Compound, Symmetry, Functional, Remark, Mixing energy relative to Hf3Ti3Al2 and Hf3Ti3In2 in the Pmm2 structure [meV per atom]
Hf6Ti6AlIn3, Fmm2, MS-PBEl, doubtful: it includes the strain energy of another functional's geometry, 2.810